Calculated properties

monoclinic K2CaCd2Te4 [C2/m, monoclinic] by MACE-MPA-0 (machine-learned potential) → formation energy -0.97 eV/atom
orthorhombic Ba2Sr2Li3AgAs4 [Imm2, orthorhombic] by LDA (remark: doubtful: it includes the strain energy of another functional's geometry) → formation energy -0.98 eV/atom
Ca2BiNbO6 [C2/m] by r²SCAN → formation energy -2.70 eV/atom
rhombohedral CdY2PbO6 [R3, rhombohedral] by SCAN+rVV10 → formation energy -2.54 eV/atom
monoclinic K2Tl3InBr6 [C2, monoclinic] by r2SCAN+SOC → formation energy -1.31 eV/atom
NbRuCu4 [F-43m] by GGA-PBEsol → formation energy -0.02 eV/atom
rhombohedral KRb2Cu3As2 [R-3m, rhombohedral] by HSE → formation energy -0.37 eV/atom
trigonal BaTiP2S8 [P-3, trigonal] by WC (remark: doubtful: it includes the strain energy of another functional's geometry) → formation energy -0.84 eV/atom
rhombohedral Fe2NiTe3 [R-3c, rhombohedral] by r²SCAN → formation energy 0.18 eV/atom
orthorhombic Sn2Pb2SSe2Te [Pmm2, orthorhombic] by r²SCAN → formation energy -0.48 eV/atom
cubic Be3ZnSe4 [P-43m, cubic] by r²SCAN → formation energy -0.89 eV/atom
cubic HfAuAl [F-43m, cubic] by WC → formation energy -0.56 eV/atom
cubic Rh2Sb [Fm-3m, cubic] by HSE → formation energy -0.58 eV/atom
tetragonal Pb4S2SeTe [I-42m, tetragonal] by HSE → formation energy -0.33 eV/atom
rhombohedral Cd3Zn2Se2Te3 [R3m, rhombohedral] by WC (remark: doubtful: it includes the strain energy of another functional's geometry) → formation energy -0.44 eV/atom
monoclinic K2CdGeS4 [C2, monoclinic] by GGA-PBEsol → formation energy -0.87 eV/atom
tetragonal SrMg6In2 [P4/mmm, tetragonal] by GGA-PBEsol → formation energy -0.16 eV/atom
tetragonal CsZnTlCl4 [I4mm, tetragonal] by rMS-RPBEl → formation energy -1.24 eV/atom
monoclinic Os2O5 [C2/m, monoclinic] by RPA@r2SCAN (remark: doubtful: it includes the strain energy of another functional's geometry) → formation energy -0.77 eV/atom
In2Al3N3P2 [R3m] by GGA-PBEsol → formation energy -0.39 eV/atom
cubic Sc6Al2NO [Fm-3m, cubic] by r²SCAN → formation energy -1.42 eV/atom
Li3CuCl4 [I-42m] by GGA-PBEsol → formation energy -1.51 eV/atom
monoclinic CaMnBr6 [C2, monoclinic] by LDA (remark: doubtful: it includes the strain energy of another functional's geometry) → formation energy -1.49 eV/atom
monoclinic SrAlSiN3 [P2_1, monoclinic] by GGA-PBEsol → formation energy -1.36 eV/atom
tetragonal Au2HgSiS4 [I-42m, tetragonal] by WC → formation energy -0.20 eV/atom
orthorhombic SrCaIr2Fe2Ge4 [C222, orthorhombic] by r2SCAN+rVV10 → formation energy -0.47 eV/atom
tetragonal Ag2CuAuGa8 [I4/mmm, tetragonal] by r²SCAN → formation energy -0.04 eV/atom
tetragonal K2ZnSnTe4 [I-42m, tetragonal] by r²SCAN → formation energy -0.78 eV/atom
BaAgN2 [P4/mmm] by GGA-PBEsol → formation energy 0.57 eV/atom
monoclinic Hf2SnS4Se2 [Cm, monoclinic] by N12 (remark: doubtful: it includes the strain energy of another functional's geometry) → formation energy -0.99 eV/atom
La2NiZnSi2 [Pmm2] by r²SCAN → formation energy -0.73 eV/atom
monoclinic CaCO3 [C2/m, monoclinic] by r²SCAN → formation energy -2.40 eV/atom; vs experiment: CaCO3 (marble (calcite), R-3c): formation enthalpy = -1207 kJ/mol (298 K)